Calculated properties

Calculations on silicon replacing aluminum (Si_Al) in orthorhombic Al2Mg5Ba in Immm (sublattice concentration 1/16) with PET-OMAD-S (machine-learned potential) yield an energy of substitution of -0.53 eV.
Calculations on a neutral selenium-on-molybdenum antisite (Se_Mo) (site 1 of 3) in trigonal SnMo3S6Se2 in P3m1 (36-atom supercell, elemental reference states) with r²SCAN+rVV10 yield an energy of formation of 5.31 eV.